First-principles data

* Li2Au5 (C2/m), (110) surface, 8.0 Å film: GGA-PBE (remark: doubtful) density of states within about 0.2 eV of the Fermi energy 0.272 states/eV per atom
* Sn3CuO4 (Pmm2, No. 25), 2D form, 1L: r2SCAN+rVV10 density of states within about 0.2 eV of the Fermi energy 0.091 states/eV per atom
* AgAuNb2Sc2 (Cm, No. 8): GGA-PBE density of states within about 0.2 eV of the Fermi energy 0.784 states/eV per atom, polycrystalline shear modulus in the Voigt-Reuss-Hill approximation 39.28 GPa, E_VRH 105.3 GPa
* TiAlC2 (R-3m), (10-10) surface, 4.4 Å film: DFT-LDA density of states within about 0.2 eV of the Fermi energy 0.485 states/eV per atom
* hcp Pd (P63/mmc), (10-10) surface, 4.8 Å film: BLYP density of states within about 0.2 eV of the Fermi energy 2.065 states/eV per atom
* HfTiSi4 (Amm2), (010) surface, 7.2 Å film: GGA-PBE density of states within about 0.2 eV of the Fermi energy 0.705 states/eV per atom
* beta-tin Si(001) surface, 4.6-Å-thick slab: revPBE density of states within about 0.2 eV of the Fermi energy 0.415 states/eV per atom
* NiO(001) surface (Fm-3m, No. 225), 8.4-Å-thick slab: revPBE (remark: not the ground state) density of states within about 0.2 eV of the Fermi energy 0.446 states/eV per atom, maximum site-projected spin moment 1.539 μ_B
* CuAu-type BiLi(110) surface, 9.4-Å-thick slab: DFT-LDA (remark: doubtful) density of states within about 0.2 eV of the Fermi energy 0.464 states/eV per atom
* CsCl-type AlCo(110) surface, 8.0-Å-thick slab: GGA-PBE density of states within about 0.2 eV of the Fermi energy 0.705 states/eV per atom
* rhombohedral Sb(0001) surface, 18.4-Å-thick slab: GGA-PBEsol density of states within about 0.2 eV of the Fermi energy 0.117 states/eV per atom
* CuCo(11-20) surface (P-6m2, No. 187), 6.1-Å-thick slab: GGA-PBEsol density of states within about 0.2 eV of the Fermi energy 1.122 states/eV per atom, near-EF spin polarization -72.00 %, maximum site-projected spin moment 1.839 μ_B
* WReS4 (Pm, No. 6), 2D form, 1L: GGA-PBE density of states within about 0.2 eV of the Fermi energy 0.483 states/eV per atom
* AlZnMn2(110) surface (P4/mmm, No. 123), 7.7-Å-thick slab: GGA-PBE density of states within about 0.2 eV of the Fermi energy 0.847 states/eV per atom, near-EF spin polarization -28.93 %, maximum site-projected spin moment 3.152 μ_B
* PtPdGeSi (Pmc21), (010) surface, 12.2 Å film: r²SCAN (remark: doubtful) density of states within about 0.2 eV of the Fermi energy 0.363 states/eV per atom
* beta-brass (ZnCu) (Pm-3m, No. 221), (110) slab, 8.2-Å-thick slab: optB88-vdW density of states within about 0.2 eV of the Fermi energy 0.284 states/eV per atom